Ta on the Mo site in tetragonal Ti3Mo2Ni [P4/mmm] (1-in-8 replacement) was studied in DFT-PBEsol, where its ΔE_sub equals 0.42 eV. Within DFT-r2SCAN, a neutral Sc-on-As antisite in tetragonal SrScAs [P4/nmm] (48-atom supercell, elemental reference states) is found to have an E_f of 5.37 eV. hexagonal La3Sc2Ge3 [P6_3/mcm] was studied in OFR2, where its DOS near E_F (about ±0.4 eV) equals 1.024 states/eV per atom. Within DFT-r2SCAN, the (001) cubic TlTaF6 surface [Fm-3m] (9.4 Å thick) is found to have an E_vac − E_CBM of 2.71 eV. Within DFT (LDA), Pb substituting for Mg in MgYAu2 [P63/mmc] (1 in 8) is found to have a DOS near E_F (about ±0.4 eV) of 0.531 states/eV per atom. A neutral Ni-on-Pt antisite in La3Pt2NiIn3 [P31m] (27-atom cell, from the pure elements) was studied in DFT-PBEsol, where its E_f equals 1.62 eV. Within r2SCAN+rVV10, the (110) cubic TaCoCuAl surface [F-43m] (6.3 Å thick) is found to have a surface energy per unit area of 2.52 J m⁻². Hf substituting for La in MgLa2Zn [P4/mmm] (1 in 16) was studied in DFT-PBEsol, where its ΔE_sub equals 1.06 eV.